Simulation summary

Within DFT (r2SCAN), neutral interstitial hydrogen (H$_{i}$) in Ag$_8$P [I4/mmm, tetragonal] (27-atom simulation cell) is found to have a near-Fermi-level density of states (DOS, window half-width ≈ 0.4 eV) of 0.277 states/eV per atom.
A neutral tungsten vacancy (V$_{W}$) in HfWZn$_4$ [F$\bar{4}$3m, cubic] (24-atom simulation cell) was studied in MS0 (remark: doubtful: the average over energy may be far from the value at the Fermi level itself, and can even change the other way), where its near-Fermi-level density of states (DOS, window half-width ≈ 0.4 eV) equals 0.544 states/eV per atom.
Within DFT-PBEsol, a neutral native phosphorus interstitial (P$_{i}$) in Y$_8$As$_3$PS$_3$ [R$\bar{3}$m, rhombohedral] (30-atom simulation cell) is found to have a near-Fermi-level density of states (DOS, window half-width ≈ 0.4 eV) of 0.325 states/eV per atom.
Within HISS, a niobium-on-hafnium substitution (Nb$_{Hf}$) (8-fold site) in Hf$_5$Ge$_3$ [P6$_3$/mcm, hexagonal] (1/20 substitution) is found to have a near-Fermi-level density of states (DOS, window half-width ≈ 0.4 eV) of 0.361 states/eV per atom.
A neutral Ru vacancy in K2RuBr6 [Fm-3m] (36-atom cell) was studied in DFT (r2SCAN), where its maximum local spin moment equals 1.796 Bohr magnetons.
MnAu$_3$(100) [I4/mmm, tetragonal] (t$_{film}$ = 4.0 Å) was studied in DFT (r2SCAN), where its net magnetic moment μ equals 1.2 μ_B/atom.
ThNiAl [P$\bar{6}$2m, hexagonal] was studied in DFT (r2SCAN), where its atomic volume equals 19 Å³ per atom.
Within RS-DDH, calcite calcium carbonate is found to have a calculated max. energy gap near E$_F$ of 9.171 eV and a calculated occupied-unoccupied gap of 9.171 eV.
Hf substituting for Zr (14-fold site) in Zr6TiBi2 [P-62m] (5.56% Hf) was studied in DFT (r2SCAN), where its unit cell dimension a equals 7.834 angstrom, its lattice constant c equals 3.927 angstrom, its average distance from the dopant site to its 2 nearest neighbors equals 2.725 angstrom and its ΔV/V (per-atom volumes) equals -0.169 %.
A neutral B interstitial in Mn2Fe2Co [I4/mmm] (25-atom cell) was studied in PBEsol+DMFT, where its largest local d moment surviving at long times in the paramagnet equals 2.227 Bohr magnetons and its maximum equal-time d-shell moment equals 2.858 Bohr magnetons.
Within DFT (r2SCAN), Zn substituting for Al (next to 4 As) in In2AlPAs2 [P1] (1 in 4) is found to have a unit cell dimension a of 4.148 angstrom, a length of lattice vector b of 7.203 angstrom, a lattice constant c of 11.05 angstrom, an average distance from the dopant site to its 4 nearest neighbors of 2.455 angstrom and a ΔV/V (per-atom volumes) of -0.195 %.
Within r2SCAN+rVV10, an indium-on-lead substitution (In$_{Pb}$) in Rb$_4$PbBr$_6$ [R$\bar{3}$c, rhombohedral] (1/4 substitution) is found to have a ΔE$_{sub}$ of 0.9 eV.